Relaxed structures from a DFT study of the reaction Ga (adatom) + In (top layer) → Ga (top layer) + In (adatom) (incorporation of an adatom) on clean InAs(110)

They can include metastable forms and reference structures, such as a clean host or a free molecule. Learned potentials proposed many of the starting structures, and made any amorphous part.

A slab (As30GaH12In30, net moment 1 μB), relaxed in r2SCAN+rVV10 with the first 24 atoms held:
73
Lattice="12.9031 0 0 0 12.1652 0 0 0 25" pbc="T T F"
H 0 1.01 6
H 4.301 1.01 6
H 8.602 1.01 6
H 0 7.093 6
H 4.301 7.093 6
H 8.602 7.093 6
H 2.151 3.679 6.18
H 6.452 3.679 6.18
H 10.753 3.679 6.18
H 2.151 9.761 6.18
H 6.452 9.761 6.18
H 10.753 9.761 6.18
In 0 0 7.429
In 4.301 0 7.429
In 8.602 0 7.429
As 2.151 4.562 7.429
As 6.452 4.562 7.429
As 10.753 4.562 7.429
In 0 6.083 7.429
In 4.301 6.083 7.429
In 8.602 6.083 7.429
As 2.151 10.645 7.429
As 6.452 10.645 7.429
As 10.753 10.645 7.429
In 2.137 2.948 9.536
In 6.464 2.948 9.537
In 10.753 2.96 9.543
In 2.153 9.024 9.528
In 6.45 9.024 9.528
In 10.753 9.036 9.539
As 4.301 1.443 9.591
As 8.611 1.425 9.608
As 12.894 1.424 9.608
As 4.301 7.499 9.611
As 8.605 7.507 9.61
As 12.9 7.507 9.61
As 2.131 4.415 11.733
As 6.471 4.416 11.733
In 4.3 5.908 11.697
In 8.61 5.961 11.723
In 12.896 5.961 11.723
As 2.146 10.543 11.698
As 6.458 10.544 11.697
As 10.753 10.514 11.737
In 4.301 12.067 11.693
In 8.616 12.069 11.737
In 12.891 12.068 11.738
As 10.753 4.416 11.75
As 4.301 1.499 13.81
As 4.301 7.438 13.826
As 0.023 1.413 13.907
As 8.58 1.412 13.908
As 0.012 7.5 13.874
As 8.589 7.5 13.874
In 2.186 9.002 13.854
In 6.415 9.004 13.852
In 10.752 9.005 13.94
In 10.753 2.928 13.988
In 2.147 3.022 14.013
In 6.457 3.023 14.012
In 4.298 11.703 15.472
In 0.013 5.529 15.592
In 8.591 5.529 15.592
In 8.637 11.538 15.559
In 12.869 11.54 15.558
In 4.302 5.788 15.97
As 2.25 10.283 16.218
As 6.349 10.286 16.217
As 2.158 4.269 16.327
As 6.446 4.268 16.327
As 10.754 4.254 16.288
As 10.754 10.22 16.311
Ga 4.307 8.468 16.83

A slab (As30GaH12In30, net moment 1 μB), relaxed in r2SCAN+rVV10 with the first 24 atoms held:
73
Lattice="12.9031 0 0 0 12.1652 0 0 0 25" pbc="T T F"
H 0 1.01 6
H 4.301 1.01 6
H 8.602 1.01 6
H 0 7.093 6
H 4.301 7.093 6
H 8.602 7.093 6
H 2.151 3.679 6.18
H 6.452 3.679 6.18
H 10.753 3.679 6.18
H 2.151 9.761 6.18
H 6.452 9.761 6.18
H 10.753 9.761 6.18
In 0 0 7.429
In 4.301 0 7.429
In 8.602 0 7.429
As 2.151 4.562 7.429
As 6.452 4.562 7.429
As 10.753 4.562 7.429
In 0 6.083 7.429
In 4.301 6.083 7.429
In 8.602 6.083 7.429
As 2.151 10.645 7.429
As 6.452 10.645 7.429
As 10.753 10.645 7.429
In 6.452 2.946 9.532
In 2.141 2.957 9.543
In 10.762 2.956 9.543
In 2.146 9.031 9.537
In 6.452 9.015 9.513
In 10.757 9.031 9.537
As 0 1.421 9.612
As 4.292 1.437 9.598
As 8.611 1.437 9.598
As 0 7.499 9.614
As 4.295 7.503 9.61
As 8.608 7.503 9.61
As 6.452 10.585 11.644
As 6.451 4.42 11.72
In 4.291 5.937 11.714
In 8.612 5.937 11.715
In 0 5.955 11.732
As 2.135 10.516 11.733
As 10.768 10.516 11.733
In 4.264 12.071 11.712
In 8.639 12.071 11.713
As 2.144 4.411 11.753
As 10.759 4.411 11.753
In 0 12.081 11.754
As 4.315 7.485 13.838
As 8.587 7.485 13.839
In 6.451 9.034 13.754
As 4.304 1.429 13.874
As 8.599 1.429 13.874
As 0 1.472 13.908
As 0 7.501 13.873
In 2.164 9.01 13.939
In 10.74 9.011 13.939
In 2.175 3.009 14.038
In 6.451 2.988 13.962
In 10.728 3.008 14.038
In 0 11.618 15.547
In 4.22 11.594 15.528
In 8.683 11.594 15.528
In 0 5.56 15.624
In 4.371 5.724 15.82
In 8.532 5.722 15.818
As 6.451 10.314 16.13
As 6.452 4.176 16.279
As 2.188 4.332 16.335
As 10.716 4.332 16.335
As 2.123 10.279 16.284
As 10.78 10.279 16.284
Ga 6.451 7.678 16.897

A slab (As30GaH12In30, net moment 1 μB), relaxed in r2SCAN+rVV10 with the first 24 atoms held:
73
Lattice="12.9031 0 0 0 12.1652 0 0 0 25" pbc="T T F"
H 0 1.01 6
H 4.301 1.01 6
H 8.602 1.01 6
H 0 7.093 6
H 4.301 7.093 6
H 8.602 7.093 6
H 2.151 3.679 6.18
H 6.452 3.679 6.18
H 10.753 3.679 6.18
H 2.151 9.761 6.18
H 6.452 9.761 6.18
H 10.753 9.761 6.18
In 0 0 7.429
In 4.301 0 7.429
In 8.602 0 7.429
As 2.151 4.562 7.429
As 6.452 4.562 7.429
As 10.753 4.562 7.429
In 0 6.083 7.429
In 4.301 6.083 7.429
In 8.602 6.083 7.429
As 2.151 10.645 7.429
As 6.452 10.645 7.429
As 10.753 10.645 7.429
In 2.152 2.934 9.516
In 6.45 2.935 9.518
In 10.753 2.948 9.539
In 2.138 9.036 9.541
In 6.464 9.036 9.541
In 10.752 9.053 9.55
As 4.301 1.414 9.604
As 8.604 1.417 9.617
As 12.901 1.416 9.618
As 4.301 7.528 9.596
As 8.613 7.513 9.604
As 12.892 7.514 9.604
As 10.753 4.436 11.733
As 2.148 4.459 11.675
As 6.456 4.457 11.678
In 4.303 5.981 11.698
In 8.609 5.983 11.724
In 12.897 5.983 11.722
As 2.141 10.491 11.747
As 6.46 10.491 11.746
In 4.3 12 11.696
In 0.007 12.052 11.749
In 8.594 12.051 11.747
As 10.752 10.517 11.756
As 4.301 1.348 13.823
In 2.219 2.936 13.836
In 6.382 2.935 13.841
As 0.028 1.443 13.899
As 8.573 1.442 13.898
In 10.751 2.928 13.933
As 0.031 7.519 13.879
As 4.302 7.512 13.874
As 8.571 7.518 13.881
In 10.751 9.02 13.98
In 2.179 9.101 14.036
In 6.426 9.101 14.033
Ga 4.303 5.636 15.365
In 8.608 5.504 15.532
In 12.874 5.509 15.531
In 0.027 11.61 15.595
In 8.58 11.609 15.594
In 4.304 11.961 16
As 2.346 4.393 16.097
As 6.243 4.376 16.109
As 10.745 4.188 16.293
As 10.754 10.344 16.277
As 2.183 10.376 16.334
As 6.423 10.375 16.332
In 4.262 2.504 17.448

A slab (As30GaH12In30, net moment 1 μB), relaxed in r2SCAN+rVV10 with the first 24 atoms held:
73
Lattice="12.9031 0 0 0 12.1652 0 0 0 25" pbc="T T F"
H 0 1.01 6
H 4.301 1.01 6
H 8.602 1.01 6
H 0 7.093 6
H 4.301 7.093 6
H 8.602 7.093 6
H 2.151 3.679 6.18
H 6.452 3.679 6.18
H 10.753 3.679 6.18
H 2.151 9.761 6.18
H 6.452 9.761 6.18
H 10.753 9.761 6.18
In 0 0 7.429
In 4.301 0 7.429
In 8.602 0 7.429
As 2.151 4.562 7.429
As 6.452 4.562 7.429
As 10.753 4.562 7.429
In 0 6.083 7.429
In 4.301 6.083 7.429
In 8.602 6.083 7.429
As 2.151 10.645 7.429
As 6.452 10.645 7.429
As 10.753 10.645 7.429
In 6.44 2.947 9.531
In 10.764 2.948 9.539
In 2.15 2.955 9.536
In 2.149 9.035 9.539
In 6.456 9.025 9.529
In 10.75 9.034 9.534
As 0.009 1.42 9.611
As 4.294 1.421 9.607
As 8.601 1.439 9.595
As 0.001 7.51 9.61
As 4.298 7.508 9.615
As 8.606 7.505 9.602
As 2.148 4.416 11.735
As 6.44 4.429 11.711
As 10.767 4.426 11.727
In 8.604 5.936 11.7
In 0.005 5.967 11.725
In 4.293 5.957 11.729
As 2.154 10.5 11.747
As 6.449 10.519 11.715
As 10.753 10.555 11.707
In 4.297 12.045 11.721
In 0.018 12.068 11.746
In 8.589 12.074 11.709
As 8.585 1.531 13.821
As 8.612 7.447 13.83
As 4.336 1.407 13.879
As 12.886 1.446 13.905
As 4.315 7.443 13.927
As 12.879 7.509 13.874
In 2.158 8.976 13.946
In 6.484 8.976 13.883
In 10.71 9.019 13.868
In 2.182 2.94 13.971
In 6.426 3.062 13.997
In 10.745 3.051 14.014
Ga 4.319 5.552 15.465
In 0.045 11.579 15.535
In 4.256 11.567 15.536
In 8.595 11.727 15.474
In 0.025 5.527 15.586
In 8.569 5.854 15.975
As 2.312 4.378 16.196
As 6.307 4.415 16.244
As 6.512 10.338 16.202
As 10.689 10.353 16.2
As 10.741 4.305 16.321
As 2.148 10.247 16.299
In 8.593 8.518 17.479

A slab (As30GaH12In30, net moment 1 μB), relaxed in r2SCAN+rVV10 with the first 24 atoms held:
73
Lattice="12.9031 0 0 0 12.1652 0 0 0 25" pbc="T T F"
H 0 1.01 6
H 4.301 1.01 6
H 8.602 1.01 6
H 0 7.093 6
H 4.301 7.093 6
H 8.602 7.093 6
H 2.151 3.679 6.18
H 6.452 3.679 6.18
H 10.753 3.679 6.18
H 2.151 9.761 6.18
H 6.452 9.761 6.18
H 10.753 9.761 6.18
In 0 0 7.429
In 4.301 0 7.429
In 8.602 0 7.429
As 2.151 4.562 7.429
As 6.452 4.562 7.429
As 10.753 4.562 7.429
In 0 6.083 7.429
In 4.301 6.083 7.429
In 8.602 6.083 7.429
As 2.151 10.645 7.429
As 6.452 10.645 7.429
As 10.753 10.645 7.429
In 2.139 2.947 9.532
In 6.463 2.947 9.532
In 10.753 2.956 9.543
In 2.151 9.025 9.528
In 6.452 9.025 9.528
In 10.753 9.042 9.544
As 4.301 1.44 9.593
As 8.608 1.421 9.611
As 12.897 1.421 9.611
As 4.301 7.505 9.605
As 8.608 7.508 9.611
As 12.897 7.508 9.61
As 2.136 4.419 11.722
As 6.466 4.419 11.722
In 4.301 5.919 11.692
In 8.609 5.96 11.723
In 12.896 5.96 11.723
As 2.153 10.528 11.71
As 6.449 10.528 11.71
As 10.753 10.535 11.736
In 0.005 12.071 11.745
In 4.301 12.063 11.696
In 8.597 12.07 11.745
As 10.753 4.411 11.751
As 4.301 1.484 13.823
As 0.043 1.437 13.912
As 8.559 1.437 13.912
As 4.301 7.402 13.854
As 0.007 7.508 13.866
As 8.596 7.508 13.866
In 2.193 8.988 13.874
In 6.41 8.987 13.873
In 10.753 9.016 13.926
In 10.753 2.931 13.989
In 2.179 3.05 14.013
In 6.423 3.05 14.012
In 8.636 11.564 15.539
In 12.869 11.564 15.539
In 4.301 11.685 15.49
In 0.044 5.539 15.589
In 8.559 5.539 15.59
Ga 4.302 5.852 15.801
As 2.21 10.309 16.214
As 6.392 10.309 16.213
As 10.753 4.272 16.28
As 2.313 4.427 16.257
As 6.289 4.427 16.256
As 10.753 10.249 16.295
In 4.302 8.313 17.289

A slab (As30GaH12In30, net moment 1 μB), relaxed in r2SCAN+rVV10 with the first 24 atoms held:
73
Lattice="12.9031 0 0 0 12.1652 0 0 0 25" pbc="T T F"
H 0 1.01 6
H 4.301 1.01 6
H 8.602 1.01 6
H 0 7.093 6
H 4.301 7.093 6
H 8.602 7.093 6
H 2.151 3.679 6.18
H 6.452 3.679 6.18
H 10.753 3.679 6.18
H 2.151 9.761 6.18
H 6.452 9.761 6.18
H 10.753 9.761 6.18
In 0 0 7.429
In 4.301 0 7.429
In 8.602 0 7.429
As 2.151 4.562 7.429
As 6.452 4.562 7.429
As 10.753 4.562 7.429
In 0 6.083 7.429
In 4.301 6.083 7.429
In 8.602 6.083 7.429
As 2.151 10.645 7.429
As 6.452 10.645 7.429
As 10.753 10.645 7.429
In 2.148 2.935 9.518
In 6.453 2.946 9.529
In 10.755 2.938 9.528
In 2.16 9.034 9.539
In 6.453 9.044 9.545
In 10.741 9.044 9.546
As 0.001 1.413 9.61
As 4.305 1.42 9.611
As 8.598 1.418 9.615
As 4.309 7.509 9.612
As 8.598 7.512 9.605
As 12.899 7.53 9.589
As 6.454 4.431 11.717
As 10.75 4.45 11.702
As 2.151 4.453 11.681
In 4.309 5.97 11.73
In 8.597 5.979 11.722
In 12.901 5.981 11.686
As 2.167 10.495 11.741
As 10.738 10.53 11.735
In 0.013 12.022 11.724
In 4.307 12.034 11.72
In 8.583 12.059 11.749
As 6.449 10.488 11.761
As 12.896 7.588 13.794
As 0.013 1.387 13.857
As 4.283 1.402 13.872
As 8.599 1.446 13.903
In 2.139 2.942 13.855
In 6.416 2.939 13.924
In 10.79 2.935 13.881
As 4.274 7.441 13.936
As 8.64 7.515 13.874
In 6.442 8.983 13.99
In 2.154 9.087 14.015
In 10.763 9.131 14.005
Ga 4.33 5.517 15.414
In 8.517 5.501 15.523
In 0.044 5.642 15.474
In 4.286 11.593 15.589
In 8.61 11.608 15.589
In 0.008 11.898 15.97
As 2.244 4.369 16.129
As 6.282 4.306 16.213
As 10.818 4.29 16.205
As 2.137 10.344 16.324
As 6.451 10.322 16.281
As 10.766 10.366 16.322
In 0.057 2.461 17.328
